DFT results

Within Boltzmann equation in PBEsol, tetragonal Ag2InGaTe4 [No. 82] (temperature: 300) is found to have a mean lattice thermal conductivity at 300 K by the Boltzmann equation in PBEsol of 2.23 W/(m K), a lattice thermal conductivity in its worst direction at 300 K by the Boltzmann equation in PBEsol of 2.22 W/(m K), a ratio of the best direction's lattice thermal conductivity to the worst's at 300 K by the Boltzmann equation in PBEsol of 1.01, a mean width of the phonons, as a share of their frequency, at 300 K by the Boltzmann equation in PBEsol of 3.40 % and a share of the lattice thermal conductivity that is tunnelling between modes at 300 K by the Boltzmann equation in PBEsol of 3.32 %.
monoclinic Pb2MgUO6 (1 0 -1) [No. 14] was studied in DFT (r2SCAN) (remark: perhaps lowered by a distortion), where its surface energy equals 0.66 J/m2.
Within r2SCAN+rVV10, tetragonal Ga4Sb3As [No. 121] is found to have a lowest optical vibration at Γ of 61 cm⁻¹, a highest vibration at Γ, with the longitudinal shift of 255 cm⁻¹ and a mean frequency of the polar vibrations of 238 cm⁻¹.
hexagonal NdFe4Co (30-31) [No. 187] was studied in DFT (r2SCAN), where its surface energy equals 1.92 J/m2.
monoclinic Cu2Ta2O7 [No. 15] was studied in r2SCAN+U with the gap of HSE06, with independent particles, where its film's extinction coefficient k at 365 nm equals 0.00 and its film's refractive index n at 365 nm equals 2.19.
Within AMSET without the carriers' screening of phonons (r2SCAN's bands fitted to HSE06's, with spin-orbit coupling), Mg2ZnSeS2 [Cmc21] is found to have a mobility of holes at 900 K by AMSET of 1 cm²/(V s), a peak power factor with holes at 900 K by AMSET of 4.7 μW/(cm K²), a Seebeck coefficient with 10¹⁹ holes per cm³ at 900 K by AMSET of 545 μV/K, a peak figure of merit with holes at 900 K for an assumed lattice of 0.35, a mobility of holes at 900 K by AMSET along the second-best axis of 1 cm²/(V s) and a rate at which polar phonons scatter holes in the pure crystal at 900 K of 469.9 per ps.
monoclinic SrMgCoN2 [No. 12] was studied in Boltzmann equation in r2SCAN, where its share of the lattice thermal conductivity that is tunnelling between modes in r2SCAN at 300 K equals 1.53 % and its mean width of the phonons, as a share of their frequency, in r2SCAN at 300 K equals 1.6 %.
Within r2SCAN, with independent particles, tetragonal MgTi4Co5 [No. 123] is found to have a film's extinction coefficient k at 193 nm of 2.12, a film's refractive index n at 193 nm of 1.04 and a thickness for an optical density of 3 at 193 nm of 53 nm.
Within DFT (r2SCAN), delafossite-type CuTaN2 is found to have an electronic permittivity by r2SCAN of 13.37.
Ti2AlN [P63/mmc] was studied in DFT (r2SCAN), where its resistivity at 300 K of a square wire 8 nm wide in r2SCAN, with any correction for spin-orbit coupling equals 29.0 μΩ cm, its Drude lifetime of the electrons at 300 K equals 17.6 fs, its phonon-limited resistivity at 77 K by Ziman's formula in r2SCAN, with any correction for spin-orbit coupling equals 0.95 μΩ cm, its plasma energy in r2SCAN equals 3.94 eV, its rise of the phonon-limited resistivity with temperature at 300 K in r2SCAN, with any correction for spin-orbit coupling equals 0.456 % per K and its ratio of the highest to the lowest resistivity by direction in r2SCAN, with any correction for spin-orbit coupling equals 1.51.
La2CdO2 [I4/mmm] was studied in DFT (r2SCAN), where its volume equals 23.0 Å³/atom.
Dion–Jacobson layered perovskite CsLaNb2O7 was studied in DD-RSH-CAM with spin-orbit coupling, where its theoretical band gap equals 4.37 eV.
Within r2SCAN+U, monoclinic MgNiGe2O6 [No. 15] is found to have a volume of 10.8 Å³/atom.
tetragonal Ti4GaAl5 [No. 83] was studied in DFT (r2SCAN), where its product of λ and the phonons' mean square energy in r2SCAN, with any correction for spin-orbit coupling equals 232 meV² and its logarithmic mean energy of the phonons that couple in r2SCAN, with any correction for spin-orbit coupling equals 26.0 meV.
Within DFT (r2SCAN), orthorhombic FeCo2B [No. 62] is found to have a largest atomic moment of 2.79 μB, a magnetisation of 1.70 T and a size of the spin polarisation at Fermi level of 55 %.
Within r2SCAN+U, monoclinic NiMnO2F2 (2 2 -1) [No. 13] is found to have a surface energy of 1.05 J/m2.